Within r2SCAN, Ti3Ir2Zn (P-3m1) is found to have an absorption of a small sphere in water (400 to 700 nm) of 13 μm²/μm³ and an absorption of a small sphere in water (700 to 1350 nm) of 4.8 μm²/μm³.

Within r2SCAN, the rhodium niobium germanide Rh₂NbGe (I4/mmm) is found to have an absorption of a small sphere in water (400 to 700 nm) of 8.8 μm²/μm³ and an absorption of a small sphere in water (700 to 1350 nm) of 4.4 μm²/μm³.

Within r2SCAN, SrPdGe (I41md) is found to have an absorption of a small sphere in water (400 to 700 nm) of 23 μm²/μm³ and an absorption of a small sphere in water (700 to 1350 nm) of 8.1 μm²/μm³.

the strontium nickel antimonide SrNi₅Sb₂ (Immm) was studied in r2SCAN, where its absorption of a small sphere in water (400 to 700 nm) equals 27 μm²/μm³ and its absorption of a small sphere in water (700 to 1350 nm) equals 6.1 μm²/μm³.

Within r2SCAN, TiMo (Imma) is found to have an absorption of a small sphere in water (400 to 700 nm) of 10 μm²/μm³ and an absorption of a small sphere in water (700 to 1350 nm) of 4.8 μm²/μm³.

Within r2SCAN, shandite-type Co₃InSnS₂ is found to have an absorption of a small sphere in water (400 to 700 nm) of 12 μm²/μm³ and an absorption of a small sphere in water (700 to 1350 nm) of 5.3 μm²/μm³.

Within r2SCAN, intermetallic Mn₂Ni₉In (P4/mmm) is found to have an absorption of a small sphere in water (400 to 700 nm) of 14 μm²/μm³ and an absorption of a small sphere in water (700 to 1350 nm) of 4.6 μm²/μm³.

Within r2SCAN, intermetallic V₂CuAl (I4/mmm) is found to have an absorption of a small sphere in water (400 to 700 nm) of 8.9 μm²/μm³ and an absorption of a small sphere in water (700 to 1350 nm) of 4.7 μm²/μm³.